compound; system; method; Ni–F separation [Å]; smallest nickel–nitrogen internuclear separation (central atom to ligand) [Å]; maximum Ni–N distance (central atom to ligand) [Å]; smallest F–Ni–N bond angle [°]; maximum F–Ni–N valence angle [°]; N-Ni-N bond angle [°]
gaseous NiF(iPr-amd); name: (N,N'-diisopropylacetamidinato)fluoronickel; ωB97X-D3(BJ); 1.774; 1.896; 2.036; 122; 171; 67